DFT results

| formula | space group | method | result |
|---|---|---|---|
| NaCaTa2O6 | Cmmm, no. 65 | r2SCAN+rVV10 | crystal density 7.21 g/cm³; E_compound − E_competing phases 35 meV per atom; cohesive energy of the solid 6.77 eV atom⁻¹; total density of states (TDOS) at E_F 0.18 per eV per atom |
| ZrPdGa | P-62m, no. 189 | r²SCAN | crystal density 8.49 g/cm³; E_compound − E_competing phases 25 meV per atom; cohesive energy of the solid 5.00 eV atom⁻¹; total density of states (TDOS) at E_F 0.29 per eV per atom |
| KBN | P-6 | r²SCAN | crystal density 1.17 g/cm³; cohesive energy of the solid 4.82 eV atom⁻¹; total density of states (TDOS) at E_F 0.225 per eV per atom |
| SBrCl3 | Pc | r2SCAN+rVV10 | crystal density 2.73 g/cm³; E_compound − E_competing phases 47 meV per atom; cohesive energy of the solid 1.92 eV atom⁻¹ |